Computed values

Within GGA-PBE, CdPbS2 (No. 156) is found to have a volume of 31 Å³ per atom. ScAl2N3 (P3m1) was studied in LDA, where its calculated smallest direct gap equals 2.978 eV.